We ran DFT (r2SCAN) on Au2K2RbCsSb2 [Pm] and found that its shortest center-to-vertex distance in the Au coordination polyhedron is 2.658 angstrom and its maximum first-shell Au–neighbour separation r_max is 2.659 angstrom.
We ran DFT (r2SCAN) on SnAuPd4 [C2/m] and found that its shortest center-to-vertex distance in the Au coordination polyhedron is 2.814 angstrom and its maximum first-shell Au–neighbour separation r_max is 2.906 angstrom.
We ran DFT (r2SCAN) on PtAu2 [C2/m] and found that its shortest center-to-vertex distance in the Au coordination polyhedron is 2.843 angstrom and its maximum first-shell Au–neighbour separation r_max is 2.914 angstrom.
When Ga4In2AuAgLa2 [C2] is calculated with DFT (r2SCAN), the shortest center-to-vertex distance in the Au coordination polyhedron is 2.492 angstrom and the maximum first-shell Au–neighbour separation r_max is 2.707 angstrom.
We ran DFT (r2SCAN) on δ-SnAu [P6_3/mmc] (remark: doubtful: the k-mesh, or the interpolation on it, may be too coarse) and found that its shortest center-to-vertex distance in the Au coordination polyhedron is 2.791 angstrom.